formula; system; method; remark; ²⁷Al isotropic hyperfine coupling constant [MHz]; ²⁷Al anisotropic hyperfine constant b (A∥ = a + 2b) [MHz]
wurtzite AlN; Zr_Al–Y_Al center, charge 0, spin 1/2, about Cs symmetry, nucleus: Al with 4 N at 1.84 to 1.90 Å, 5.59 Å from the atom with the most spin, mean of 2 alike; DD-PBE0 on HSE06 geometries; "rough, as it's sensitive to the k-mesh; the isotropic part lacks core polarization"; 4.08; 0.25